1. Mo9PtNiCu (P4mm, tetragonal): MACE-MPA-0 (machine-learned potential) (remark: without LO-TO splitting) highest Γ-point phonon frequency 218 cm⁻¹
2. W4S3Se5 (Pm), +1.2% shear strain between [010] and [001]: r²SCAN+rVV10 hole effective mass (harmonic mean over directions) 0.711 mₑ
3. KGaGeO4 (P63): LDA E_f -2.13 eV per atom
4. cubic potassium iodoplatinate: GGA-PBEsol E_f -0.95 eV per atom
5. Sn3Zn3As4 (P-42m, tetragonal), under 0.5 GPa pressure: GGA-PBE relative volume variation -1.036 %
6. cubic barium titanium oxide, -2.4% equibiaxial strain in (001): LDA calculated band gap Eg 1.70 eV; vs measured: unstrained BaTiO3 (Pm-3m): band gap = 3.41 eV (thermal gap from high-temperature equilibrium conductivity (above 600 C), conductivity minimum vs PO2)
7. AlGa2SbAs2 (P3m1, trigonal), +1% equibiaxial strain in (10-10): HSE06 (remark: doubtful: it includes the strain energy of another functional's geometry) strain energy per atom 3.311 meV atom⁻¹
8. MgSn3O4 (P4mm, tetragonal): HSE06@PBE calculated minimum vertical band gap 2.432 eV
9. Ru6PdNiSi4 (Pm), -1.5% biaxial strain in the (001) plane: GGA-PBE mean atomic volume 13.0 Å3/atom
10. AuTa (P4/mmm, tetragonal): GGA-PBEsol c13 182.6 GPa, c33 316.6 GPa, c44 131.9 GPa, Poisson's ratio from the Hill-averaged bulk and shear moduli 0.331, polycrystalline P-wave velocity 4.232 km/s, S-wave velocity of the polycrystalline material 2.129 km/s
11. WSiC2 (P63mc, hexagonal), under 5 GPa pressure: PET-OMAD-S (machine-learned potential) mean atomic volume 11.3 Å3/atom
12. Co3Cu3Sb2 (P-4m2, tetragonal): MACE-MPA-0 (machine-learned potential) frequency of the lowest Γ-point optical mode (negative values denote imaginary frequencies) 85.74 cm⁻¹
13. Ni2Pd (P-6m2, hexagonal): SevenNet-l3i5 (machine-learned potential) frequency of the lowest Γ-point optical mode (negative values denote imaginary frequencies) 58.71 cm⁻¹
14. HfVMn (Imma): MACE-MPA-0 (machine-learned potential) E_f -0.27 eV per atom
15. ditantalum boride (P-3m1, trigonal): WC calculated band gap Eg 0.00 eV; vs measured: Ta2B (C16 (Al2Cu type), I4/mcm): band gap = 0 eV (a metal, no gap)
16. Ta2TiVC4 (P2/m, monoclinic), +3% equibiaxial strain in (001): r²SCAN calculated band gap Eg 0.00 eV